{"compound": "amorphous HfO2 with 6.7 OH/nm²", "system": "reaction O-H* + GaCl3 → O-GaCl2* + HCl at a full inhibitor layer of (dimethylamino)trimethylsilane (bound by SiMe3(NMe2) + H* → SiC3H9* + C2H7N; 2.5 per nm²), at a gas pressure of 10 Pa, in a 1.19 nm² simulation cell", "method": "transition-state theory on ωB97M-V//r²SCAN+rVV10", "remark": "not checked against measurements; from a constrained structure, not a true saddle; one patch of a glass that a learned potential made; the top may be a constrained point on the way into the layer; with estimated vibrations", "log₁₀ of the net reaction rate per surface site (s⁻¹) at 150 °C, side reactions ignored": -6.3, "log₁₀ of the net reaction rate per surface site (s⁻¹) at 250 °C, side reactions ignored": -2.6, "log₁₀ of the net reaction rate per surface site (s⁻¹) at 350 °C, side reactions ignored": -0.1}
{"compound": "TiN(111), with a full layer of O in the places of the next N, and H on one O in three, carrying the product of O-H* + RuCpEt(CO)2 → O-RuEt(CO)2* + CpH", "system": "reaction RuEt(CO)2* + H2 → RuH(CO)2* + C2H6, surface cell area 0.93 nm²", "method": "optB88-vdW//r²SCAN+rVV10", "remark": "not checked against measurements; a higher saddle may lie on the way; the precursor's own reaction is doubtful", "activation barrier relative to the adsorbed state [eV]": 1.36, "E_TS − E(separated reactants) [eV]": 1.22}
{"compound": "amorphous SiO2 slab terminated by 4.1 F per nm²", "system": "reaction RuCp2 → Ru(C5H5)* + C5H5* (opening one of the surface's Si-O bonds; RuCp2 = bis(cyclopentadienyl)ruthenium), surface cell area 1.45 nm²", "method": "optB88-vdW//r²SCAN+rVV10", "remark": "not checked against measurements; one patch of a glass that a learned potential made; the slab has a lower form", "reaction energy to the adsorbed products, relative to the separated reactants [eV]": 2.31}